crystal, case, theory, "mean lateral stress at the highest normal stress, tension positive [GPa]"
a perfect crystal of hcp Ru, "pulled normal to (21-30) at 0 K with the lateral lattice held and no shear, in its smallest cell, which allows no slip", r²SCAN, 26.0